Simulation summary

r2SCAN+SOC run on CrB-type NbB (Cmcm), Al substituting for B, 1 in 14 finished: density of states within about 0.4 eV of the Fermi level = 0.237 states/eV per atom
vdW-DF2 run on intermetallic Rh2Pt9Au (P4/mmm), Co_Rh defect, 1 of 4 replaced finished: density of states within about 0.4 eV of the Fermi level = 1.610 states/eV per atom, spin polarisation near the Fermi level = -3.33 %, net spin moment of the cell = 1.053 μB, largest spin moment on one atom = 2.085 μB
vdW-DF3-opt1 run on Ag2AuNTe4 (P-421m) finished: density of states within about 0.4 eV of the Fermi level = 0.522 states/eV per atom
DFT (LDA) run on Sr2FeO3Br (P4/nmm) finished: density of states within about 0.4 eV of the Fermi level = 0.379 states/eV per atom, largest spin moment on one atom = 3.482 μB
vdW-DF2 run on intermetallic Ti6RuCo3Cu2 (P4mm) finished: density of states within about 0.4 eV of the Fermi level = 1.180 states/eV per atom, spin polarisation near the Fermi level = 0.94 %, largest spin moment on one atom = 0.286 μB
DFT-HSE06 run on Cs2MoBr6 (Fm-3m), S substituting for Br, 1 in 24 finished: density of states within about 0.4 eV of the Fermi level = 0.007 states/eV per atom, net spin moment of the cell = 7 μB, largest spin moment on one atom = 1.647 μB
r2SCAN+SOC run on D019 Ti3In finished: density of states within about 0.4 eV of the Fermi level = 1.123 states/eV per atom
DFT-r2SCAN run on intermetallic ScHfPd4Ga2 (P-6m2), W_Hf defect, 1 of 4 replaced finished: density of states within about 0.4 eV of the Fermi level = 0.511 states/eV per atom
DFT-PBEsol run on intermetallic Hf3RhCu2Al3 (P31m), Al_Cu^0 defect, 54 atoms/cell finished: density of states within about 0.4 eV of the Fermi level = 0.595 states/eV per atom
r2SCAN+SOC run on intermetallic Y2Pd2Al (P4/mbm), V_Pd^0 defect, 30 atoms/cell finished: density of states within about 0.4 eV of the Fermi level = 0.605 states/eV per atom
r2SCAN+rVV10 run on Ti3B4 (titanium boride) (C2/m), C_B defect (3-fold site), 1 of 20 replaced finished: density of states within about 0.4 eV of the Fermi level = 0.342 states/eV per atom
DFT (LDA) run on Hf3TaS7Se (P3m1), Cl_S defect (site 4 of 7), 1 of 28 replaced (remark: doubtful: the average over energy may be far from the value at the Fermi level itself, and can even change the other way) finished: density of states within about 0.4 eV of the Fermi level = 0.189 states/eV per atom